DFT results

gaseous CrCp(NH2), name: amido(cyclopentadienyl)chromium
functional: ωB97M-V without VV10//ωB97X-D3(BJ)
dipole moment: 0.05 D

gaseous Mo(CH3O)3Cl
functional: ωB97X-D3(BJ)
dipole moment: 0.29 D

gaseous MnC12H17N3, the monomer of Mn2(C7H12N3)2(C5H5)2 (C7H12N3 has SMILES C1CN=C2[N-]CCCN2C1), from the crystal with space group P-1, Z = 1 per primitive cell
functional: rev-vdW-DF2
remark: the crystal's bond lengths may be wrong, to judge by measurements
dipole moment: 4.49 D
smallest harmonic vibrational wavenumber ν̃_min: 7 cm^-1

gaseous Pt(SiF2CH3)(CH3)2Cp
functional: ωB97X-D3(BJ)
dipole moment: 3.46 D

gaseous Pt(C12H27O4Si)(cod)(Me) (C12H27O4Si has SMILES CC(C)(C)O[Si]([O-])(OC(C)(C)C)OC(C)(C)C), from the P21/c polymorph, 4 formula units per primitive cell
functional: rev-vdW-DF2
dipole moment: 4.00 D
⟨Pt–O⟩: 2.007 Å
⟨Pt–C⟩: 2.175 Å

gaseous Be4(NO3)6O, from the crystal with space group Pa-3, 8 formula units per primitive cell
functional: rev-vdW-DF2
dipole moment: 0.02 D
smallest harmonic vibrational wavenumber ν̃_min: 34 cm^-1
⟨Be–O⟩: 1.637 Å

gaseous PtH3F3
functional: ωB97X-D3(BJ)
remark: a species has a lower, rearranged form
dipole moment: 3.68 D

gaseous NiHBr(CO)3
functional: ωB97X-D3(BJ)
dipole moment: 4.01 D

gaseous ScBr2F
functional: ωB97X-D3(BJ)
dipole moment: 0.45 D

gaseous W(OSi(NH2)3)Cl4
functional: ωB97X-D3(BJ)
dipole moment: 7.65 D